Calculated properties

compound  symmetry  method  result
monoclinic Nb<sub>2</sub>OF<sub>8</sub>  P2/c  r2SCAN+rVV10  average Bader volume of Nb 9.0 Å3; average Bader volume of O 15.3 Å3; average Bader volume of F 15.3 Å3
tetragonal CaYNiO<sub>4</sub>  I4mm  r2SCAN+U  average Bader volume of Ca 11.5 Å3; average Bader volume of Y 12.5 Å3; average Bader volume of Ni 6.8 Å3; average Bader volume of O 12.4 Å3
triclinic C<sub>16</sub>H<sub>20</sub>Cl<sub>2</sub>CuN<sub>8</sub>O<sub>6</sub>  P-1  r2SCAN+rVV10  average Bader volume of Cu 9.9 Å3; average Bader volume of C 7.5 Å3; average Bader volume of O 17.6 Å3; average Bader volume of N 11.9 Å3; average Bader volume of H 4.7 Å3; average Bader volume of Cl 29.7 Å3
tetragonal RbInH<sub>4</sub>  I4<sub>1</sub>/a  r²SCAN  average Bader volume of Rb 29.7 Å3; average Bader volume of In 25.4 Å3; average Bader volume of H 14.1 Å3
tetragonal Ni<sub>5</sub>Sn<sub>7</sub>  I4mm  r²SCAN  average Bader volume of Ni 13.9 Å3; average Bader volume of Sn 21.1 Å3
millerite-type NiSe  -  r²SCAN  average Bader volume of Ni 11.2 Å3; average Bader volume of Se 20.9 Å3
tetragonal LaMg<sub>3</sub>In<sub>4</sub>  P4/mmm  r²SCAN  average Bader volume of La 25.2 Å3; average Bader volume of Mg 9.4 Å3; average Bader volume of In 36.2 Å3
tetragonal NiCuZn  I4mm  r²SCAN  average Bader volume of Ni 11.7 Å3; average Bader volume of Cu 11.7 Å3; average Bader volume of Zn 11.4 Å3
Rb2CuAuS2  C2/m  r2SCAN+rVV10  average Bader volume of Rb 29.8 Å3; average Bader volume of Cu 18.4 Å3; average Bader volume of Au 29.2 Å3; average Bader volume of S 36.8 Å3
tetragonal ScMnAu<sub>4</sub>  P4/mmm  r²SCAN  average Bader volume of Sc 10.1 Å3; average Bader volume of Mn 11.3 Å3; average Bader volume of Au 21.1 Å3
orthorhombic MnSn<sub>2</sub>Se<sub>3</sub>  Pnma  r2SCAN+rVV10  average Bader volume of Mn 14.3 Å3; average Bader volume of Sn 25.8 Å3; average Bader volume of Se 31.8 Å3
tetragonal YNi<sub>4</sub>Sn<sub>2</sub>  I4/mcm  r²SCAN  average Bader volume of Y 16.2 Å3; average Bader volume of Ni 13.9 Å3; average Bader volume of Sn 20.1 Å3
tetragonal Li<sub>2</sub>ZnSiTe<sub>4</sub>  I-4  r2SCAN+rVV10  average Bader volume of Li 4.1 Å3; average Bader volume of Zn 17.0 Å3; average Bader volume of Si 16.1 Å3; average Bader volume of Te 47.3 Å3
trigonal SrLaCu<sub>2</sub>Sb<sub>2</sub>  P-3m1  r2SCAN+rVV10  average Bader volume of Sr 20.1 Å3; average Bader volume of La 23.1 Å3; average Bader volume of Cu 19.1 Å3; average Bader volume of Sb 34.6 Å3
monoclinic NaYAt<sub>4</sub>  P2/m  r2SCAN+rVV10  average Bader volume of Na 10.1 Å3; average Bader volume of Y 16.8 Å3; average Bader volume of At 55.7 Å3
Zr4W2Ga3C3  C2/c  r²SCAN  average Bader volume of Zr 13.5 Å3; average Bader volume of W 15.9 Å3; average Bader volume of Ga 20.4 Å3; average Bader volume of C 12.1 Å3
monoclinic SrAu<sub>2</sub>Sb<sub>2</sub>  P2<sub>1</sub>/m  r2SCAN+rVV10  average Bader volume of Sr 20.3 Å3; average Bader volume of Au 26.2 Å3; average Bader volume of Sb 27.1 Å3
La3Sc  C2/m  r²SCAN  average Bader volume of La 35.6 Å3; average Bader volume of Sc 27.9 Å3
hexagonal La<sub>3</sub>IrAl<sub>3</sub>Si<sub>2</sub>  P-62m  r²SCAN  average Bader volume of La 22.0 Å3; average Bader volume of Ir 36.1 Å3; average Bader volume of Al 13.1 Å3; average Bader volume of Si 28.9 Å3
triclinic C<sub>13</sub>H<sub>22</sub>O<sub>4</sub>  P-1  r2SCAN+rVV10  average Bader volume of C 7.5 Å3; average Bader volume of H 6.6 Å3; average Bader volume of O 14.0 Å3
tetragonal Zr<sub>4</sub>NbRu<sub>5</sub>  P4/mmm  r²SCAN  average Bader volume of Zr 12.9 Å3; average Bader volume of Nb 13.7 Å3; average Bader volume of Ru 20.8 Å3
RbAlTi2O6  C2/c  r²SCAN  average Bader volume of Rb 25.2 Å3; average Bader volume of Al 3.6 Å3; average Bader volume of Ti 7.9 Å3; average Bader volume of O 17.6 Å3
Y2Pd5Ga5  Pmmm  r²SCAN  average Bader volume of Y 16.0 Å3; average Bader volume of Pd 19.1 Å3; average Bader volume of Ga 16.2 Å3
orthorhombic Y<sub>4</sub>SiCBi  Cmcm  r²SCAN  average Bader volume of Y 17.2 Å3; average Bader volume of Si 43.1 Å3; average Bader volume of C 17.9 Å3; average Bader volume of Bi 46.2 Å3